crystal	symmetry	system	functional	average DOS within approximately ±0.4 eV of the Fermi level [states/eV per atom]
WMn2	P63/mmc	point defect Fe_Mn (site 1 of 2), on 1 of 24 sublattice sites	DFT-LDA	1.245